Calculated properties

Ag3Ga in P-6m2 by r2SCAN meta-GGA → real part of the dielectric constant at a wavelength of 633 nm -25, imaginary part of the relative permittivity at 633 nm 9.4
orthorhombic La2Pt5Zn3 in Ibam by r2SCAN meta-GGA → mean Bader atomic volume of lanthanum 20.5 Å3, mean Bader atomic volume of platinum 22.7 Å3, mean Bader atomic volume of zinc 12.7 Å3
Sr2PuO5 in C2/c by r²SCAN+U → Pu–O nearest-neighbor distance 1.94 Å, Sr–O nearest-neighbor distance 2.45 Å
monoclinic PbMgI4 in C2/m by r²SCAN shifted to the HSE06 gap + SOC → real part of the refractive index at 589 nm with the electric field 17° off the a axis 2.43, refractive index at 589 nm for light polarized along b 2.57, index of refraction at 589 nm for light polarized 11° from the c-axis 2.64
monoclinic Ba2Bi2O2S3 in C2/m by r²SCAN+rVV10 → average electron effective mass 0.47 m_0
Ruddlesden-Popper Ba2RuO4 by r2SCAN meta-GGA → Ru local moment 1.14 Bohr magnetons
monoclinic RhGe2 in C2/m by r2SCAN meta-GGA → EFG Vzz (Rh) 3.48 ×10²¹ V/m², EFG asymmetry parameter η at the Rh site 0.87
La2AlCrS6 in P21/c by r²SCAN shifted to the HSE06 gap → long-wavelength limit of the optical refractive index n∞ 2.79, electronic dielectric constant 7.77, refractive index at a wavelength of 589 nm 3.20, long-wavelength Δn 0.046, refractive-index anisotropy at 589 nm 0.137, E_onset (direct absorption, α = 1/μm) 2.02 eV
C13H8N4O in P-1 by r²SCAN+rVV10 → E_above_hull 310 meV atom⁻¹, cohesive energy of the solid 5.37 eV per atom, theoretical density 1.52 g/cm^3
CaAu4Al8Si in I4/mmm by r2SCAN meta-GGA → interband contribution to ε2 at 3 eV 17, interband contribution to ε2 at 5 eV 6.6
Ti3ZnIn in C2/m by r2SCAN meta-GGA → EFG Vzz (Zn) -2.06 ×10²¹ V/m², EFG asymmetry parameter η at the Zn site 0.73, magnitude of e²qQ/h at the Zn site 6.08 MHz, Zn NQR frequency ν_NQR (highest line) 1.68 MHz, EFG Vzz (In) 7.61 ×10²¹ V/m², EFG asymmetry parameter η at the In site 0.18
Rb2LiErCl6 in Fm-3m by r²SCAN+rVV10 → Cl NQR frequency ν_NQR (highest line) 3.69 MHz